Simulation summary

Compound; Symmetry; Functional; Result
SnGe3S4; No. 6; r2SCAN+rVV10 shifted to the HSE06 gap; "refractive index at long wavelengths 3.30; electronic permittivity 10.9; refractive index at 589 nm 4.05; birefringence at long wavelengths 0.114; birefringence at 589 nm 0.229; onset of direct absorption at 1 per μm 2.01 eV"
RhFe2Ba3O9; No. 186; r2SCAN+U shifted to the HSE06 gap; "refractive index at long wavelengths 2.88; electronic permittivity 8.31; refractive index at 589 nm 2.93; birefringence at long wavelengths 0.315; birefringence at 589 nm 0.360; onset of direct absorption at 1 per μm 1.16 eV"
MoO2Br2; No. 9; r2SCAN+rVV10 shifted to the HSE06 gap; "refractive index at long wavelengths 2.49; electronic permittivity 6.22; refractive index at 589 nm 3.05; birefringence at long wavelengths 0.607; birefringence at 589 nm 1.343; onset of direct absorption at 1 per μm 2.30 eV"
CaMn2P4O14; No. 1; r2SCAN+U shifted to the HSE06 gap; "refractive index at long wavelengths 1.75; electronic permittivity 3.05; refractive index at 589 nm 1.79; birefringence at long wavelengths 0.180; birefringence at 589 nm 0.229; Abbe number 18"
MgCa2BaCl8; No. 10; r2SCAN+rVV10 shifted to the HSE06 gap; "refractive index at long wavelengths 1.68; electronic permittivity 2.82; refractive index at 589 nm 1.70; birefringence at long wavelengths 0.027; birefringence at 589 nm 0.028; Abbe number 46"
HfPtMnO6; No. 102; r2SCAN+U shifted to the HSE06 gap; "refractive index at long wavelengths 2.54; electronic permittivity 6.43; refractive index at 589 nm 2.72; birefringence at long wavelengths 0.137; birefringence at 589 nm 0.139; onset of direct absorption at 1 per μm 2.49 eV"
MnNa2S3; No. 12; r2SCAN shifted to the HSE06 gap; "refractive index at long wavelengths 2.99; electronic permittivity 8.95; refractive index at 589 nm 2.88; birefringence at long wavelengths 0.473; birefringence at 589 nm 0.460; onset of direct absorption at 1 per μm 1.62 eV"
C3H8CuN2O4; No. 14; r2SCAN+rVV10 shifted to the HSE06 gap; "refractive index at long wavelengths 1.67; electronic permittivity 2.77; refractive index at 589 nm 1.69; birefringence at long wavelengths 0.119; birefringence at 589 nm 0.125; Abbe number 33"